Computed values

With transition-state theory on r2SCAN+rVV10, we obtain for the reaction N-SiHCl2* + NH2 → N-SiCl2* + NH3 (hydrogen abstraction by a radical; following N-H* + SiHCl3 → N-SiHCl2* + HCl; the grafted Si is bonded to one NH of the surface) on NH₂/NH-terminated β-Si₃N₄(0001) (6.0 and 6.0 nm⁻², respectively) (lateral cell size 1.50 nm²) (remark: not checked against measurements) a log_10 r for barrier crossing from the gas phase (r in s⁻¹ per unoccupied site, p = 1 Torr, T = 100 °C) of 4.9, a log_10 r for barrier crossing from the gas phase (r in s⁻¹ per unoccupied site, p = 1 Torr, T = 200 °C) of 4.5, a log_10 r for barrier crossing from the gas phase (r in s⁻¹ per unoccupied site, p = 1 Torr, T = 300 °C) of 4.4, a log_10 r for barrier crossing from the gas phase (r in s⁻¹ per unoccupied site, p = 1 Torr, T = 400 °C) of 4.2, a base-10 log of the elementary-step rate constant, in s⁻¹, from the adsorbed initial state at 100 °C of 10.8 and a base-10 log of the elementary-step rate constant, in s⁻¹, from the adsorbed initial state at 200 °C of 11.0.
Calculations on the etch step Cl2(g) → Cl (held as an anion, near the surface but with no covalent bond to it) + Cl (on the site's neighbour Si), with the surface's Si-Si parted, and Si-H formed (the first reaction of Cl2 near the Si-Si chain bond of (*Si)(*SiH)2SiH) on Si(110) with a monolayer of H (one on each outermost Si atom) (1.25 nm² slab model) with transition-state theory on HSE06-D3(BJ)//r2SCAN+rVV10 (remark: r2SCAN+rVV10 missed its lab check on barriers; a lower path may exist; another bond may react more easily; the path was followed in a higher electronic state) yield a common logarithm of the rate in s⁻¹ per empty site for crossing the barrier from the gas at 1 Torr and 25 °C of -10.5, a common logarithm of the rate in s⁻¹ per empty site for crossing the barrier from the gas at 1 Torr and 250 °C of -4.5, a common logarithm of the rate in s⁻¹ per empty site for crossing the barrier from the gas at 1 Torr and 600 °C of -1.1, a log base 10 of the per-second reaction rate constant of the adsorbed species at 25 °C of -3.5 and a log base 10 of the per-second reaction rate constant of the adsorbed species at 250 °C of 3.6.
With transition-state theory on HSE06-D3(BJ)//r2SCAN+rVV10, we obtain for the etch step (*O)2SiF2 + CF3(g) → (*O)SiF2(CF3) + *O• (CF3• breaking the Si-O back bond, from the Si side) on α-quartz SiO₂(0001) carrying 9.7 F per nm² (A = 1.44 nm² per surface cell) (remark: this method missed its lab check on barriers; semilocal DFT tends to lower or remove radicals' barriers) a log10 of the pseudo-first-order rate constant in s⁻¹ per free site, from the gas at 1 Torr and 25 °C of -46.5, a log10 of the pseudo-first-order rate constant in s⁻¹ per free site, from the gas at 1 Torr and 250 °C of -25.9, a log10 of the pseudo-first-order rate constant in s⁻¹ per free site, from the gas at 1 Torr and 600 °C of -14.8 and a log10 of the kinetic constant in s⁻¹ for the adsorbed molecule passing over the barrier at 25 °C of -37.5.
With transition-state theory on RPBE//r2SCAN+rVV10, we obtain for the reaction O-Co(C5H5)* + H2O → O-Co(OH)* + CpH (co-reactant's ligand exchange; following O-H* + CoCp2 → O-Co(C5H5)* + CpH; the grafted Co is bonded to one O and two OH of the surface) on OH-terminated α-Al₂O₃(0001) with a bridging-OH coverage of 15.3 per nm² (lateral cell area of 1.37 nm²) (remark: r2SCAN+rVV10 missed its lab check on barriers; a higher saddle may lie on the way; the reference surface isn't in its lowest form; the reference surface relaxed to a lower form; the surface rearranged as it relaxed) a lg(r/s⁻¹) per free surface site, gas → TS, 1 Torr, 100 °C of -10.6, a lg(r/s⁻¹) per free surface site, gas → TS, 1 Torr, 200 °C of -8.0, a lg(r/s⁻¹) per free surface site, gas → TS, 1 Torr, 300 °C of -6.2, a lg(r/s⁻¹) per free surface site, gas → TS, 1 Torr, 400 °C of -5.0, a log10[k(100 °C)/s⁻¹], starting from the adsorbed state of -2.5 and a log10[k(200 °C)/s⁻¹], starting from the adsorbed state of 0.6.
With transition-state theory on rev-vdW-DF2//r2SCAN+rVV10, we obtain for the etch step (*Ge)3GeBr + H2O(g) → (*Ge)3Ge(OH) + HBr(g) (H2O replacing Br) on Ge(111) covered by 1 ML Br (one per top Ge atom) (A = 1.25 nm² per surface cell) (remark: r2SCAN+rVV10 missed its lab check on barriers) a log10 of the pseudo-first-order rate constant in s⁻¹ per free site, from the gas at 1 Torr and 25 °C of -17.4, a log10 of the pseudo-first-order rate constant in s⁻¹ per free site, from the gas at 1 Torr and 250 °C of -9.5, a log10 of the pseudo-first-order rate constant in s⁻¹ per free site, from the gas at 1 Torr and 600 °C of -5.1 and a log10 of the kinetic constant in s⁻¹ for the adsorbed molecule passing over the barrier at 25 °C of -10.1.
With transition-state theory on r2SCAN+rVV10, we obtain for the etch step F2(g) → F (on a further Ge and a further Ge) + F (on the site's neighbour Ge), with the surface's Ge-Ge parted (the first reaction of F2 near the Si-Ge back bond of (*Ge)(*GeF)(*Si)SiF) on Si0.5Ge0.5(100)-(2×1), with one F on each dimer atom (near the site: one Ge that starts bonded to Si at 2.39, Ge at 2.44, Ge at 2.44 and Ge at 2.45 Å, 1.22 nm² cell) (remark: this method missed its lab check on barriers; another bond may react more easily; one random arrangement of the alloy) a common logarithm of the rate in s⁻¹ per empty site for crossing the barrier from the gas at 1 Torr and 600 °C of 4.6.